DFT results

- HfNiTi2Si4 (Pm): r²SCAN average nearest-neighbor distance at the 7-coordinate Ni site 2.508 Å
- NiSbAs (P21/c): r²SCAN average nearest-neighbor distance at the 7-coordinate Ni site 2.621 Å